| Crystal | Symmetry | Case | Functional | Remark | Result |
|---|---|---|---|---|---|
| adlayer of MoCp on Si-terminated hexagonal MoSi2(10-11) | - | supercell area of 1.78 nm² | rev-vdW-DF2 | at best metastable in rev-vdW-DF2; lies above a mixture of thinner and denser layers in rev-vdW-DF2 | φ (coverage 2.2 nm⁻²) 3.98 eV; average Bader charge per adsorbate at a coverage of 2.2 nm⁻² 0.22 e |
| initially unpassivated aluminum (110) surface with nitrogen adsorbed to an areal density of 6.7 atoms/nm² | - | 0.90 nm² supercell | RPBE//r²SCAN+rVV10 | a rebuilt layer, which a real surface needn't reach; r2SCAN+rVV10 missed its lab check on level shifts | WF 4.26 eV; work function change relative to the unmodified surface 0.23 eV |
| Mo/N-terminated β-Mo2N(001) with an adsorbed layer of NH3 | - | supercell area of 1.08 nm² | rev-vdW-DF2 | at best metastable in rev-vdW-DF2 | φ (coverage 9.3 nm⁻²) 2.48 eV; average Bader charge per adsorbate at a coverage of 9.3 nm⁻² -0.12 e |
| Au | Fm-3m | free-standing 0.71 nm thick (111) film, 3 atomic layers | PBEsol on rescaled r²SCAN geometries | this method missed its lab check on elements' work functions | work function Φ 5.34 eV |
| NTi | #225 | self-supporting film (orientation (111), thickness 3.06 nm), 25 atomic planes thick, titanium outermost on each side | RPBE on rescaled r²SCAN geometries | this method missed its lab check on elements' work functions | work function Φ 4.34 eV |
| pseudomorphic Pd on Rh(111) | - | 1 monolayer | r²SCAN+rVV10 | the slab's magnetism may be an artefact | WF 5.13 eV; shortest bond from the contact layer to a substrate Rh atom 2.74 angstrom; average Bader charge of the first-layer atoms -0.07 e; top-layer spin magnetic moment per atom (Hirshfeld, absolute value) 0.03 Bohr magnetons; d-band center of the topmost atomic layer (E_F = 0) -2.26 eV |
| atomic Ti adlayer on Si-terminated C54-TiSi2(111) | - | supercell area of 1.36 nm² | rev-vdW-DF2 | the surface itself rearranges; at best metastable in rev-vdW-DF2; lies above a mixture of thinner and denser layers in rev-vdW-DF2; may be far too high, as forms that rebuild the surface were set aside | φ (coverage 8.8 nm⁻²) 3.72 eV; average Bader charge per adsorbate at a coverage of 8.8 nm⁻² 0.79 e |
| Cu | Fm-3m | free-standing 1.86 nm thick (111) film, 9 atomic layers | RPBE on rescaled r²SCAN geometries | this method missed its lab check on elements' work functions | work function Φ 4.56 eV |
| fully strained (unrelaxed in-plane) epitaxial Zn layer on V(100) | - | 3 ML film | r²SCAN+rVV10 | the slab's magnetism may be an artefact | WF 4.20 eV; shortest bond from the contact layer to a substrate V atom 2.66 angstrom; average Bader charge of the first-layer atoms -0.36 e; top-layer spin magnetic moment per atom (Hirshfeld, absolute value) 0.01 Bohr magnetons |
| OH-covered Rh(211) | - | supercell area of 1.07 nm² | rev-vdW-DF2 | the surface itself rearranges; at best metastable in rev-vdW-DF2 | φ (coverage 17.8 nm⁻²) 4.76 eV; average Bader charge per adsorbate at a coverage of 17.8 nm⁻² -0.40 e |
| overlayer of NO on Si-terminated TaSi2(10-12) | - | supercell area of 1.53 nm² | rev-vdW-DF2 | the surface itself rearranges; at best metastable in rev-vdW-DF2; lies above a mixture of thinner and denser layers in rev-vdW-DF2 | φ (coverage 8.5 nm⁻²) 6.11 eV; average Bader charge per adsorbate at a coverage of 8.5 nm⁻² -1.31 e |
| NiSi | Pnma | free-standing 0.74 nm diameter [001] nanowire, 20 atoms per repeat, as Ni10Si10 | PBEsol on rescaled r²SCAN geometries | this method missed its lab check on elements' work functions; partly reconstructed from the ideal cut | work function Φ 4.66 eV |
| an adlayer of CH3O on Ni(111) | - | 0.85 nm² cell | rev-vdW-DF2 | - | φ (coverage 9.4 nm⁻²) 3.27 eV; average Bader charge per adsorbate at a coverage of 9.4 nm⁻² -0.54 e; φ (coverage 10.6 nm⁻²) 3.62 eV; average Bader charge per adsorbate at a coverage of 10.6 nm⁻² -0.53 e |
| initially bare Mo(100), after adsorbing 1.3 S per nm² | - | 0.79 nm² cell | rev-vdW-DF2//r²SCAN+rVV10 | a rebuilt layer, which a real surface needn't reach; r2SCAN+rVV10 missed its lab check on level shifts; r2SCAN+rVV10's magnetism here may be an artefact | WF 4.28 eV; work function change relative to the unmodified surface -0.08 eV |
| an adlayer of cod on Ir(211) | - | 1.09 nm² cell, cod: 1,5-cyclooctadiene | rev-vdW-DF2 | - | φ (coverage 0.9 nm⁻²) 4.45 eV; average Bader charge per adsorbate at a coverage of 0.9 nm⁻² -0.02 e; φ (coverage 1.8 nm⁻²) 3.91 eV; average Bader charge per adsorbate at a coverage of 1.8 nm⁻² -0.12 e; φ (coverage 2.7 nm⁻²) 4.00 eV; average Bader charge per adsorbate at a coverage of 2.7 nm⁻² -0.13 e |
| CoSi2 | Fm-3m | free-standing 0.46 nm diameter [110] nanowire, 5 atoms per repeat, as Co2Si3 | DFT (r2SCAN) | this method missed its lab check on elements' work functions; magnetic here, unlike the bulk, perhaps spuriously | work function Φ 4.37 eV |